{"formula": "SnO", "sg": "Pca21, No. 29", "case": "uniaxial strain ε = -1.5% along [100]", "xc": "r2SCAN+rVV10", "electron effective mass [electron masses]": 0.46}
{"formula": "CoPt3Ni4", "sg": "Imm2", "case": "+2% biaxial strain in the (100) plane, other dimensions held", "xc": "PET-OMat-S (machine-learned potential)", "energy relative to the unstrained cell [meV/atom]": 13.80, "mean in-plane stress, positive in tension [GPa]": 8.279}